Q: What does HSE06 on r²SCAN geometries give for an O atom (bonded to 2 In, 1 Ga and 1 Zn at 1.89 to 2.36 Å) in InGaZnO4 in the amorphous state (no defects, quench #1) (remark: such values missed their lab check; a learned potential made the glass)?
A: The quadrupole coupling C_Q of ¹⁷O is 1.63 MHz.

Q: What does CCSD(T)//ωB97X-D3(BJ) give for the gas-phase dissociation NHMe → NMe + H (parent molecule: methylaminyl radical) (remark: not checked against measurements)?
A: The bond dissociation energy at 0 K is 3.58 eV.

Q: What does GGA-PBEsol give for the band of the rock of NH2 bonded to Hf and Si (2 modes per cell) at the reacting site after the step N-H* + Hf(NEtMe)4 → N-Hf(NEtMe)3* + HNEtMe on α-cristobalite SiO2(101) surface with 4.9 NH2/nm² (A_cell = 1.6 nm²) (remark: such values missed their lab check in r2SCAN+rVV10; one of several forms of this termination; the product may have lower forms; less sure, as it couples to atoms that were held)?
A: The harmonic wavenumber (intensity-weighted mean) is 522 cm-1.

Q: What does HSE06 ΔSCF on r²SCAN+rVV10 geometries give for an F atom (bonded to Si of the surface; accepting an H bond from F) of reacted XeF2 (split into Xe (with no bond to the surface), F (on Si) and HF (with H from the slab, with no bond to the surface)) on H-capped Si(111) with H bonded 1:1 to the top-layer Si atoms (adsorbate coverage of 0.87 per nm²) (remark: its lab check passed, but had no case like this; other products may be lower)?
A: The core-level F 1s binding energy (from the vacuum level of the adsorbate-free surface, calibrated to one measured line) is 690.61 eV.

Task: estimate the r²SCAN result for the nearest metal to an H on metal at an O vacancy holding one H (charge -1; with two electrons trapped on metals) in amorphous InGaZnO_x (In/Ga/Zn molar ratio 1/2/1) (remark: such values missed their lab check; a learned potential made the glass; some sites may ionize in a larger cell; some sites aren't minima in HSE06; some sites include a lasting rearrangement of the glass; most sites are probably less stable than at charge +1).
Answer: size of the quadrupole coupling C_Q of ⁷¹Ga (mean over 8 sites where that is Ga) 22.5 MHz, size of the quadrupole coupling C_Q of ⁷¹Ga (lowest of 8 sites where that is Ga) 9.6 MHz, size of the quadrupole coupling C_Q of ⁷¹Ga (highest of 8 sites where that is Ga) 34.2 MHz and scatter (1σ) of the size of the quadrupole coupling C_Q of ⁷¹Ga (over 8 sites where that is Ga) 7.7 MHz

Q: What does rev-vdW-DF2 give for solid Ir(C6H8)(C5H4Me) (C6H8 has SMILES C1=CCCC=C1) (crystalline molecular solid, P21/c symmetry, primitive-cell Z = 4) (remark: this method missed its lab check on differences between like compounds)?
A: The change in zero-point energy on sublimation is -4.2 kJ/mol.

Task: estimate the HSE result for calcium- and zirconium-codoped wurtzite GaN, with 8.33% and 8.33% of cation sites occupied, respectively (0 GPa, Ga40Ca4Zr4N48 quasirandom supercell, single configuration, one polar domain) (remark: not checked against measurements).
Answer: piezoelectric constant e33 1.10 C/m², piezoelectric constant e31 -0.44 C/m², piezoelectric constant e15 -0.30 C/m² and piezoelectric constant e31,f of a clamped film -0.84 C/m²

Task: estimate the rev-vdW-DF2 result for the surface reaction NH3(ad) → NH2(ad) + H(ad) on ethylbenzene-modified Ru(0001) (1.3 molecules nm⁻²) (1.59 nm² cell, PhEt: ethylbenzene).
Answer: N-H distance in the transition state (breaking bond) 1.56 Å, magnitude of the transition state's imaginary frequency (rigid slab) 1140 cm-1, net Bader charge on the adsorbate in the transition state -0.29 e and zero-point correction to the forward barrier -0.25 eV

Task: estimate the DD-RSH-CAM result for H on the S site (H_S) in 2H-MoS2 in #194 (remark: this charge state isn't settled).
Answer: distance from the H atom to its nearest neighbour, Mo (charge +1) 2.06 Å, displacement of the H atom from the lattice site (charge +1) 0.51 Å, distance from the H atom to its nearest neighbour, Mo (charge 0) 2.03 Å, displacement of the H atom from the lattice site (charge 0) 0.57 Å, distance from the H atom to its nearest neighbour, Mo (charge -1) 1.99 Å and displacement of the H atom from the lattice site (charge -1) 0.63 Å

Task: estimate the ωB97X-D3(BJ) result for gaseous ZrMeCl2⁺ (singlet, cation of: dichloro(methyl)zirconium).
Answer: zero-point energy 1.001 eV, lowest harmonic wavenumber 101 cm-1 and highest harmonic wavenumber 3129 cm-1

Q: What does HISS give for an O vacancy with added S near the interface of amorphous Al2O3 on amorphous InGaZnO4 (0.4 Å into the amorphous Al2O3 from interface 2) (remark: one site in one model; shallow levels aren't counted; includes a wider rearrangement of the stack; its depth differs with its charge)?
A: The stable charge with the Fermi level at the VBM of amorphous InGaZnO4 is 4 e and the stable charge with the Fermi level at the CBM of amorphous InGaZnO4 is 0.00 e.

Task: estimate the HSE06 on r²SCAN geometries result for an O atom (bonded to 3 Ga; 3.75 Å from the defect) at interstitial H (charge +1; as a hydroxyl; nearest metals Ga at 2.5 Å, Ga at 2.5 Å, Ga at 2.7 Å, Ga at 2.7 Å and Ga at 2.8 Å) in amorphous InGaZnO_x (In/Ga/Zn molar ratio 1/4/1) (remark: such values missed their lab check; a learned potential made the glass).
Answer: quadrupole coupling C_Q of ¹⁷O 4.77 MHz

Task: estimate the HSE06-D3(BJ)//r²SCAN+rVV10 result for the ligand transfer O* + Hacac → O-H* + acac*, which hands acac to a top Al atom (originally bonded to 3 O) on bare amorphous Al2O3 (1.11 nm² cell) (remark: not checked against measurements; one patch of a glass that a learned potential made).
Answer: adsorption energy before reaction (negative if bound) -1.78 eV, reaction energy (from the separated reactants to the product) -2.76 eV and reaction energy (from the separated reactants to the product, in the surface's lowest form found) -3.08 eV

Q: What does HSE06 on r²SCAN+rVV10 geometries give for wurtzite Al0.75Sc0.25N with B on 8.33% of the cation sites ((0001) film at 0% biaxial strain, one quasi-random Al32Sc12B4N48 cell) (remark: this method missed its lab check)?
A: The calculated band gap (counting any defect levels) is 3.38 eV.

Q: What does r²SCAN+rVV10 give for a lone molybdenum adatom at a close-packed step on Mo(110) whose edge has magnesium in every second site (remark: the adatom is metastable, as it's lower once it enters or rearranges the surface; the slab's magnetism may be an artefact; the added element's arrangement is assumed)?
A: The energy at the step's foot relative to the terrace is -0.717 eV.

Q: What does LAK on r²SCAN geometries give for an O atom (bonded to 2 In and 2 Zn; 2.42 Å from the defect) at an O vacancy (charge +2; the missing O was bonded to 4 In; nearest metals In at 1.7 Å, In at 2.1 Å, In at 2.3 Å, In at 2.5 Å and Zn at 3.2 Å) in amorphous In-Ga-Zn oxide (In:Ga:Zn = 5:1:6) (remark: such values missed their lab check; a learned potential made the glass; includes a lasting rearrangement of the glass)?
A: The quadrupole coupling C_Q of ¹⁷O is 1.95 MHz.

Q: What does rev-vdW-DF2 give for NH2* → NH* + H* on the Al-terminated θ-CuAl2(001) surface?
A: The N-H distance in the transition state (breaking bond) is 1.56 Å, the magnitude of the transition state's imaginary frequency (rigid slab) is 1279 cm-1, the net Bader charge on the adsorbate in the transition state is -1.68 e and the zero-point correction to the forward barrier is -0.23 eV.

Q: What does rev-vdW-DF2 give for Ir–ligand bond breaking in Ir(CH3NC(CH3)NCH2)(CO)2* to produce Ir(CO)2* + CH3NC(CH3)NCH2* on the Al/Ir-terminated IrAl(110) slab?
A: The Ir-N distance in the transition state (breaking bond) is 2.79 Å, the magnitude of the transition state's imaginary frequency (rigid slab) is 48 cm-1, the net Bader charge on the adsorbate in the transition state is -1.48 e and the zero-point correction to the forward barrier is -0.02 eV.

Task: estimate the r²SCAN-D4/SMD//B3LYP-D4 with no outer waters and a literature proton hydration energy result for the aqueous half-reaction [Mn(HO2)(H2O)5]²⁺ + e⁻ ⇌ [Mn(HO2)(H2O)5]⁺ (ligand, in any protonation state: peroxide) (remark: the same calculation in ωB97M-V/SMD missed its lab check; the method's mean absolute error on like measurements is 0.26 V; spin-contaminated).
Answer: standard reduction potential vs SHE 0.39 V

Q: What does RPBE ΔSCF on r²SCAN+rVV10 geometries give for an O atom (in O3Ru; bonded to Ru) of the adsorbed product of the step RuO4 → RuO3* + O* on clean Cu(111) (adsorbate coverage of 1.14 per nm²) (remark: not checked against measurements; the product may have lower forms)?
A: The core-level O 1s binding-energy shift (relative to O bonded to Ru in gaseous RuO4, after adding the adsorbate-free surface's work function) is -5.01 eV.

Q: What does r²SCAN-D4//PBE0-D3(BJ) give for the gas-phase reaction cyclo[C(CH3)(SiI3)CHCHCHCH] → cyclo[C(CH2)CHCHCHCH] + SiHI3 (remark: the same calculation in ωB97M-V missed its lab check on main-group barriers)?
A: The activation enthalpy at 298 K (one step) is 293.3 kJ/mol.

Q: What does HSE give for a Si self-interstitial (Si_i) in beta-Si3N4 (net charge -1, electron spin 1/2, roughly Cs local symmetry)?
A: The net spin on all the N atoms is 0.29 electrons and the net spin on all the Si atoms is 0.71 electrons.

Task: estimate the PBEsol ΔSCF on r²SCAN+rVV10 geometries result for a surface Ga atom (bonded to 3 N, and to N of the adsorbate; level with the adsorbate-free surface's top heavy atom; Ga-N 1.92 to 1.95 Å, Ga-adsorbate N 2.02 Å; one of 2 alike) beside the adsorbed product of the step Hf(NMe2)4 → Hf(NMe2)3* + NMe2* on clean GaN(10-10) surface (adsorbate coverage of 1.01 per nm²) (remark: its lab check passed, but had no case like this; the product may have lower forms).
Answer: core-level Ga 2p3/2 binding-energy shift (relative to the substrate's own line) 0.46 eV

Task: estimate the r²SCAN result for Zr vacancy (Va_Zr) diffusion in Zr in #194 (native-atom diffusion, not impurity diffusion).
Answer: relaxation volume (in the lowest state) -10.0 Å³ and relaxation volume (at the transition state) -13.0 Å³